Calculated properties

[r2SCAN meta-GGA] BiBO3 [Cc], (10-1) surface: surface energy = 0.4 J/m²
[a learned potential, harmonic, on a structure that the potential relaxed and DFT didn't] NaGdTi2O6 [Cmc21]: lowest optical phonon at Γ (negative if imaginary) by a learned potential = 65 cm⁻¹, highest phonon at Γ without the LO shift by a learned potential = 856 cm⁻¹, lowest phonon among the waves that double the cell (negative if imaginary) by a learned potential = -73 cm⁻¹, most imaginary phonon (negative, or 0 if there is none) by a learned potential = -73 cm⁻¹, top of the phonon spectrum by a learned potential = 898 cm⁻¹